Computed values

We ran SevenNet-0 (machine-learned potential) on the (100) face of Ge2Re (space group C2/m) (12.0 Å film) and found that its surface energy is 1.19 J/m2.
When the (010) face of InN2Sc (space group C2/m) (8.1 Å film) is calculated with LDA (remark: doubtful: it includes the strain energy of another functional's geometry), the surface energy is 2.44 J/m2.
We ran PBEsol on the (10-10) surface of AuFeTe2 (space group P-3m1) (3.6 Å film) (remark: doubtful) and found that its surface energy is 0.69 J/m2.
When the (010) face of CNNb4 (space group P21/m) (4.7 Å film) is calculated with PET-OMAD-S (machine-learned potential), the surface energy is 2.81 J/m2.